| crystal | symmetry | case | functional | unit-cell parameter a [angstrom] | unit-cell parameter c [angstrom] | mass per unit volume [g/cm³] | average nearest-neighbour interatomic distance [angstrom] | minimum distance from P to its nearest neighbors [angstrom] | first-shell P bond distance (max.) [angstrom] |
|---|---|---|---|---|---|---|---|---|---|
| Al2NP | No. 156 | uniaxially strained by +1.2% along [1-100] | PBE | 3.516 | 5.779 | 2.677 | 2.037 | 2.262 | 2.373 |